First-principles data

| Compound | Symmetry | Case | Functional | Remark | Activation barrier for capture of a hole at charge -4, Marcus model [eV] |
|---|---|---|---|---|---|
| monoclinic HfO2 | P21/c | Tc on Hf's site, net spin 0 μB at charge -3 and 1 μB at charge -4, in a metastable form at charge -3 | r2SCAN | one charge is never the lowest (negative U); a lower electronic state was found; the host also self-traps holes; such barriers missed their lab check, and real ones can be far lower | 1.18 |